[r2SCAN+rVV10] Zn3SiGe2P6 (space group C2): energy of formation = -0.28 eV/atom
[PBEsol+DMFT] V-Pd compound VPd (space group P4/nmm, tetragonal): largest lasting moment of a d shell in the paramagnet = 0.440 μB, largest instantaneous moment of a d shell = 1.973 μB, mass enhancement of the quasiparticles = 1.431
[r²SCAN] HgAg2SiO4 (space group I-42m, tetragonal) (remark: without LO-TO splitting): top optical phonon = 868 cm-1
[r²SCAN] Zr6CO5 (space group P4/mmm): density of states within about 0.4 eV of the Fermi level = 0.302 states/eV per atom
[PBEsol] vanadium antimonide VSb4 (space group C2/c, monoclinic): energy of formation = 0.08 eV/atom
[GW (G₀W₀@HSE06)] Al5AsSb4 (space group I-4, tetragonal), pressurized to 0.5 GPa: calculated smallest direct gap = 2.330 eV
[DD-r2SCANH] silver aluminum gallium oxide Ag3AlGa2O6 (space group C2/m, monoclinic), under uniaxial strain of +2% in the [001] direction: calculated smallest direct gap = 2.951 eV
[HSE06+D3] lithium hafnium iodide Li2HfI6 (space group R-3, rhombohedral): calculated band gap = 3.09 eV